First-principles data

At the DFT-r2SCAN level, Al4RhNi (I4/mmm) (on the lattice of Mg4RhNi) shows a nearest-neighbor distance averaged over all atoms of 2.585 Å and an average distance from the Al site to its 4 nearest neighbors of 2.585 Å.

At the DFT (LDA) level, Ir2PtCuAl4 (C222) shows a volume of 13.4 A^3/atom.

According to DFT-r2SCAN, CdGa4P4Se (R3m) (-1% uniaxial strain along [0001]) has an E(ε) − E(0) of 1.049 meV per atom and a uniaxial stress (tension positive) of -1.551 GPa.

According to PET-OMat-S+D3(BJ) (machine-learned potential), rhombohedral YScIn2N4 (No. 166) has a wavenumber of the lowest-lying optical phonon at the Brillouin zone centre (negative if imaginary) of 87.74 cm-1, a lattice thermal conductivity at room temperature, averaged over x, y and z of 8.964 W/m·K, a basal-plane (⊥ c) lattice thermal conductivity at room temperature of 10.14 W/m·K, a κ_L,c(300 K) of 6.613 W/m·K and a direction-averaged lattice contribution to the thermal conductivity at room temperature with every element isotopically pure of 8.972 W/m·K.